First-principles data

SrMgGaGe2 (space group I-4m2, no. 119) | HSE | lowest zone-center optical phonon frequency (negative if imaginary) 78.33 1/cm
NbMoPt4 (space group Pmmm, no. 47) | r²SCAN | lowest zone-center optical phonon frequency (negative if imaginary) 75.13 1/cm
BaCdO2 (space group P3121, no. 152) | PBEsol0+SOC | lowest zone-center optical phonon frequency (negative if imaginary) 25.01 1/cm
SrIn2I4 (space group C2/m, no. 12), -0.8% biaxial strain in the (010) plane | rVV10 | lowest zone-center optical phonon frequency (negative if imaginary) 26.06 1/cm